Computed values

Formula, Case, Theory, Remark, ΔE_el for the reaction [eV], "Thermodynamic driving force as ΔG of reaction at 200 °C, each gas at 1 bar [eV]", "Thermodynamic driving force as ΔG of reaction at 300 °C, each gas at 1 bar [eV]", "Thermodynamic driving force as ΔG of reaction at 400 °C, each gas at 1 bar [eV]"
reaction Ru(dmpd)2(g) + 28 O3(g) → Ru(s) + 14 CO2(g) + 11 H2(g) + 28 O2(g), "dmpd: 2,4-dimethylpentadienyl", rev-vdW-DF2, "this method missed its lab check, putting depositions too far uphill", -90.93, -107.95, -111.19, -114.39
reaction 17/3 NiAl(s) + NiCp(NO)(g) → 4/3 Ni5Al3(s) + 1/3 Al2O3(s) + AlN(s) + 15/4 C(s) + 5/4 CH4(g), -, rev-vdW-DF2, "this method missed its lab check, putting depositions too far uphill", -9.30, -8.93, -8.85, -8.76
the reaction Mo((CH3)3CN)2(N(CH3)2)2(g) + 2 SiH3N(CH3)2(g) → MoSi2(s) + 2 CH3C(CH2)CH3(g) + 4 CH3NCH2(g) + 6 H2(g) + N2(g), -, optB88-vdW//rev-vdW-DF2, "this method missed its lab check, putting depositions too far uphill", 5.62, -2.06, -3.41, -4.76
reaction 5/2 [Al(N(CH3)2)3]2(g) + TaCl5(g) → Ta(s) + 5 Al(N(CH3)2)2Cl(g) + 5 CH3NCH2(g) + 5/2 H2(g), -, r2SCAN+rVV10//rev-vdW-DF2, "this method missed its lab check, putting depositions too far uphill", 11.48, 3.01, 1.46, -0.08
the reaction Ir(C2H4)2Cp(g) + 9/2 N2H4(g) → Ir(s) + 9 HCN(g) + 11 H2(g), -, optB88-vdW//rev-vdW-DF2, "this method missed its lab check, putting depositions too far uphill", 8.65, -3.88, -5.88, -7.91
reaction Al(CH3CH(CH2)CH3)3(g) + Rh(acac)(CO)2(g) → RhAl(s) + CH3CCC(CH3)O(g) + 3 CH3C(CH2)CH3(g) + 2 CO(g) + H2(g) + H2O(g), acac: acetylacetonate, rev-vdW-DF2, "this method missed its lab check, putting depositions too far uphill", 3.17, -1.83, -2.75, -3.68
reaction Ti(CH3CH(CH3)O)4(g) + 6 Al(CH3)2Cl(g) → Al3Ti(s) + 3 Al(CH3)Cl2(g) + 4 CH3CHCH2(g) + 4 CO(g) + 8 H2(g) + 5 CH3(g), -, r2SCAN+rVV10//rev-vdW-DF2, "this method missed its lab check, putting depositions too far uphill", 23.85, 10.78, 8.56, 6.34
reaction 1/2 Mo(s) + H2O(g) → 1/2 MoO2(s) + H2(g), -, RPBE//rev-vdW-DF2, not checked against measurements, -0.23, -0.19, -0.15, -0.11